Simulation summary

crystal; case; method; remark; IR intensity per cell with the field normal to the surface [km/mol]
amorphous SiO2 with 4.1 OH per nm²; band of the symmetric N-C stretch of CH3 bonded to N (one mode per cell) at the reacting site before the step O-H* + (O)2Hf(C5H5)(NMe2)* → (O)3Hf(C5H5)* + HNMe2 (earlier: HfCp(NMe2)3 binds at O-H and loses NMe2 as HNMe2, then the grafted group loses NMe2 as HNMe2 to another O-H), 1.5 nm² cell; r2SCAN+rVV10; "not checked against measurements; one small patch, and a learned potential made the glass"; 5.3